Task: estimate the RPBE result for Sn substituting for Ru at the Σ5 (310)[001] symmetric tilt grain boundary in RuAl with the CsCl structure (area per solute atom of 0.84 nm²) (remark: not checked against measurements).
Answer: lowest segregation energy, referenced to a substitutional site in bulk RuAl (negative values favour segregation) -1.04 eV

Task: estimate the DFT (PBEsol) result for Si on the Ru site at the coincidence interface between RuAl(110) and Ti-terminated TiN(111) (interfacial solute density of one atom per 1.64 nm², 13:21 surface cells in coincidence at 11.3°, TiN side strained by 1.7% and -1.2%) (remark: not checked against measurements; an idealized interface, with no sites tried inside the TiN).
Answer: lowest segregation energy, referenced to a substitutional site in bulk RuAl (negative values favour segregation) -0.60 eV